Q: What does a fit to the RPA's screening (on r²SCAN's bands) give for AlPO4 (C2/m)?
A: The inverse range of the screening is 1.34 Å⁻¹.

Q: What does r²SCAN+rVV10 give for C8HS (P1) (no spin)?
A: The volume is 10.8 Å³/atom.